Calculated properties

- Sn2Hg2S3Te in R3m: vdW-DF computed band gap 0.29 eV
- Hf2ZrNbS8 in P3m1, at 2 GPa: r2SCAN+D3(BJ) lattice constant a 3.545 Å, lattice constant c 22.66 Å, density 5.370 g/cm³, mean distance to the nearest neighbour 2.515 Å, shortest distance from Zr to its first shell of neighbours 2.531 Å, longest distance from Zr to its first shell of neighbours 2.532 Å